Within LDA, cubic MgSn3 in Pm-3m is found to have a lowest optical phonon at the zone centre (negative if imaginary) of 35.80 cm⁻¹.
rhombohedral MnFe3Ni3 in R3m was studied in SevenNet-0 (machine-learned potential), where its lowest optical phonon at the zone centre (negative if imaginary) equals 25.56 cm⁻¹.
Within PBEsol, CoNi12Cu3 in P4/mmm is found to have a lowest optical phonon at the zone centre (negative if imaginary) of 85.89 cm⁻¹.
orthorhombic Ti3Mo in Imma was studied in EAM (force field) (remark: doubtful: it relaxed to a cell whose proportions differ from the given one's by over 8%), where its lowest optical phonon at the zone centre (negative if imaginary) equals 56.58 cm⁻¹.
Within PBEsol, tetragonal Ga3NBi2 in P4/mmm is found to have a lowest optical phonon at the zone centre (negative if imaginary) of -278.8 cm⁻¹.
Within PBEsol, monoclinic La6As2P3Te in C2/m is found to have a lowest optical phonon at the zone centre (negative if imaginary) of 61.12 cm⁻¹.
Within EAM (force field), rhombohedral Ag2CuAl4 in R3m (remark: doubtful: it relaxed to a cell whose proportions differ from the given one's by over 8%) is found to have a lowest optical phonon at the zone centre (negative if imaginary) of 38.89 cm⁻¹.
rutile magnesium fluoride in P4_2/mnm (+2% (110) biaxial strain) was studied in r2SCAN, where its lowest optical phonon at the zone centre (negative if imaginary) equals 96.12 cm⁻¹, its mean electronic relative permittivity equals 1.946 and its long-wavelength refractive index (mean over directions) equals 1.395. In experiments on unstrained MgF2 (P42/mnm), the refractive index is 1.35 (at 4000 nm). In experiments on unstrained MgF2 (rutile, P42/mnm), the electronic permittivity is 1.9.
Within EAM (force field), cubic CoCuAl in F-43m is found to have a lowest optical phonon at the zone centre (negative if imaginary) of 204.3 cm⁻¹.
Ce3LuTe2SeS in Pm was studied in MACE-MPA-0 (machine-learned potential), where its lowest optical phonon at the zone centre (negative if imaginary) equals 56.96 cm⁻¹.
orthorhombic CsInTe2 in Ama2 was studied in PBEsol, where its lowest optical phonon at the zone centre (negative if imaginary) equals 19.34 cm⁻¹.
Within LDA, AlB2-type chromium diboride in P6/mmm (+3% (0001) biaxial strain) is found to have a lowest optical phonon at the zone centre (negative if imaginary) of 404.5 cm⁻¹.
trigonal ZrTe2O6 in P-3m1 was studied in SevenNet-l3i5+D3(BJ) (machine-learned potential), where its lowest optical phonon at the zone centre (negative if imaginary) equals -111.6 cm⁻¹.
Within PET-MAD-S 1.6 (machine-learned potential), rhombohedral Mo2W5 in R-3m is found to have a lowest optical phonon at the zone centre (negative if imaginary) of 123.4 cm⁻¹.
Within PET-MAD-S 1.6 (machine-learned potential), monoclinic KGaS2 (potassium thiogallate) in C2 is found to have a lowest optical phonon at the zone centre (negative if imaginary) of 40.21 cm⁻¹.
Ca2CeIr in Cmcm was studied in SevenNet-0 (machine-learned potential), where its lowest optical phonon at the zone centre (negative if imaginary) equals 41.08 cm⁻¹.
Within MACE-MPA-0 (machine-learned potential), rhombohedral ErMoN2 in R-3m (remark: not the ground state) is found to have a lowest optical phonon at the zone centre (negative if imaginary) of 112.9 cm⁻¹.
Within rigid-ion Morse (force field), monoclinic MgZrSi2O7 in C2 is found to have a lowest optical phonon at the zone centre (negative if imaginary) of 33.79 cm⁻¹.
Within MACE-MPA-0 (machine-learned potential), monoclinic Lu3GeS2 in C2/c is found to have a lowest optical phonon at the zone centre (negative if imaginary) of 60.98 cm⁻¹.
Within r2SCAN, rhombohedral HgMg3S4 in R3m is found to have a lowest optical phonon at the zone centre (negative if imaginary) of 30.28 cm⁻¹.
Within HSE06+D3, orthorhombic CS2 (carbon disulfide) in Cmce (at p = 4 GPa) is found to have a lowest optical phonon at the zone centre (negative if imaginary) of 60.59 cm⁻¹.
rhombohedral ScCuAl4Ge2 in R-3m was studied in PET-OMat-S (machine-learned potential), where its lowest optical phonon at the zone centre (negative if imaginary) equals 75.61 cm⁻¹.
Within PBEsol, fluorite-type silica is found to have a lowest optical phonon at the zone centre (negative if imaginary) of 286.8 cm⁻¹, a mean electronic relative permittivity of 4.356, a long-wavelength refractive index (mean over directions) of 2.087 and a birefringence (extraordinary less ordinary index) of 0.000. Experiment gives SiO2 (amorphous) an electronic permittivity of 2.13 (293 K, square of refractive index). Experiment gives SiO2 (phase not stated) a size of the birefringence of 0.009. Experiment gives SiO2 (quartz, P3121) a refractive index of 1.544 (at 589 nm, birefringent).
Within SevenNet-l3i5 (machine-learned potential), monoclinic Ba2AgIn2O6 in C2/m is found to have a lowest optical phonon at the zone centre (negative if imaginary) of 29.48 cm⁻¹.